At the rev-vdW-DF2 level, Rh(CH3C(O)CHC(CH2)O)(C2H4)2 adsorbed on Rh(111) precovered with 15.9 Si per nm² (1.57 nm² cell) shows a closest Rh(ads)–Si(surf) contact of 2.36 Å, a closest C(ads)–Si(surf) contact of 1.94 Å, a closest O(ads)–Si(surf) contact of 1.70 Å, a maximum Rh–C bond distance in the adsorbate of 2.29 Å, a longest intra-adsorbate C-C bond length of 1.51 Å and a Rh–O bond distance in the adsorbate of 2.23 Å.
At the rev-vdW-DF2 level, RhH(PF3)3 on Si-terminated MnP-type RhSi(011), axes b < a < c shows a closest Rh(ads)–Si(surf) contact of 2.54 Å, a minimum Rh-Rh bond length between adsorbate and surface of 2.89 Å, a closest H(ads)–Rh(surf) contact of 1.72 Å, a maximum Rh–P bond distance in the adsorbate of 2.25 Å, a maximum F–P bond distance in the adsorbate of 1.59 Å and a Rh–H bond distance in the adsorbate of 1.87 Å.